First-principles data

1. Zr2TaNb6Pb (P4/mmm): DFT (r2SCAN) r2SCAN superconducting gap anisotropy on the Fermi surface 23 %, ξ_clean (r²SCAN) 13 nm, clean-limit London penetration depth (r2SCAN) 77 nm, electron–phonon coupling constant times mean square phonon energy in r2SCAN 294 meV², logarithmic moment ω_log of the Eliashberg spectral function at the r2SCAN level 12.4 meV, clean-limit depairing current density 133 MA/cm²